tetragonal LiCuMgSiS₄ in No. 82, substitutional Ni impurity at the Cu site; the study of a defect (r2SCAN, along one configuration coordinate); room-temperature width of the acceptor's emission band: 0.33 eV; defect's Huang-Rhys factor: 6.9
KEuF4 in Pnma; DFT-r2SCAN (remark: the magnetic order is undecided); largest atomic moment: 5.88 μB; magnetisation: 0.80 T; lead of parallel spins over the best other order: 0.0 meV per magnetic atom
orthorhombic In₁₂Ga₁₁Ge₂P₂₃ in No. 38, spin-restricted; r2SCANh; volume: 23 Å³ per atom
tetragonal TaNb₂O₃ in No. 123; DFT-PBEsol; bulk modulus: 271 GPa